First-principles data

[r2SCAN+SOC] IrPtAg₂Al₄ (P4mm), uniaxial [100] strain of -1.5%: atomic volume = 15.1 Å³/atom
[SCAN0] BaGe₃Te₄ (Pm): calculated smallest direct gap = 1.763 eV, median photon energy of the optical transitions = 4.197 eV
[r2SCAN+rVV10] orthorhombic GeS (Pnma): calculated bandgap = 1.26 eV; vs experimental value: band gap = 1.74 eV (orthorhombic, 4.2 K)
[MACE-MPA-0 (machine-learned potential)] Y₅BSe₄ (I4/m) (remark: without LO-TO splitting): ω_max(Γ) = 425 cm^-1
[PET-OMAD-S (machine-learned potential)] Rb₂PbBr₂I₂ (I4/mmm) (remark: without LO-TO splitting): ω_max(Γ) = 116 cm^-1
[PBEsol] Ca₂Cu₂Zn (Immm): Debye temperature from elastic constants = 254.2 K
[PBEsol] Ir7Ni (Fm-3m), +3% uniaxial strain along [110]: electronic density of states near the Fermi level (within about 0.2 eV) = 1.149 states/eV per atom, spin polarization near EF = 1.04 %, maximum site-projected spin moment = 0.857 μ_B, energy difference ΔE with respect to the unstrained lattice = 19.30 meV/atom, σ (uniaxial, tension positive) = 14.29 GPa
[r2SCAN] PdNiSn₄ (P4/mmm), uniaxial [001] strain of +0.75%: cell parameter a = 4.464 Å, unit-cell parameter c = 6.474 Å, mass per unit volume = 8.239 g/cm³, average nearest-neighbor distance = 2.734 Å, smallest first-neighbour distance of tin = 2.722 Å, first-shell Sn bond distance (max.) = 3.357 Å
[HSE06] rock-salt lanthanum monophosphide (Fm3̄m) (remark: without LO-TO splitting): ω_max(Γ) = 158 cm^-1
[EAM (force field)] Pd₅Au (P4/mmm): atomic volume = 15.1 Å³/atom
[PBEsol] CaZn (Pm-3m): electronic density of states near the Fermi level (within about 0.4 eV) = 0.675 states/eV per atom
[v2-sregTM] Nb₆GaAl (P6̄m2): electronic density of states near the Fermi level (within about 0.2 eV) = 1.339 states/eV per atom
[SevenNet-0 (machine-learned potential)] Mg₂HgBeTe₄ (P3m1): atomic volume = 31.8 Å³/atom
[r2SCAN] PdPt5Ge3 (Amm2): electronic density of states near the Fermi level (within about 0.2 eV) = 0.210 states/eV per atom
[TPSSh] Mg₃ZnPb₂S₄Se₂ (P1), +0.75% (001) biaxial strain: calculated bandgap = 2.57 eV
[r2SCAN] Pb2Mg6Se4Te3S (Fmm2), -1% biaxial strain in the (001) plane: energy difference ΔE with respect to the unstrained lattice = 0.669 meV/atom, average in-plane stress (tensile positive) = -0.338 GPa
[r2SCAN] VIrRhCo (Pmmm), at 2 GPa: calculated bandgap = 0.00 eV
[PBEsol] CdAl4Sb4Se (R3m), +2.4% uniaxial strain along [11-20]: atomic volume = 29.4 Å³/atom
[PBEsol+D3(BJ)] Na3TeF (Pm-3m): hole effective mass (harmonic mean over directions) = 0.752 m_e
[HSE06] Zr₆PtSn (Pm3̄): calculated bandgap = 0.00 eV
[MACE-MPA-0 (machine-learned potential)] V3Cr4 (R-3), +0.5% uniaxial strain along [0001]: energy difference ΔE with respect to the unstrained lattice = 0.172 meV/atom, σ (uniaxial, tension positive) = 0.888 GPa
[AM05] RuPdSb (F-43m): ΔEf = -0.03 eV per atom
[LDA] Hf₂Zr₂C₂SeS (P3m1), ordered, space group P3m1, 5% unlike pairs: electronic density of states near the Fermi level (within about 0.4 eV) = 0.214 states/eV per atom
[LDA] HfSnS4 (C2/m), +3% biaxial strain in the (100) plane, other dimensions held: electronic density of states near the Fermi level (within about 0.2 eV) = 0.122 states/eV per atom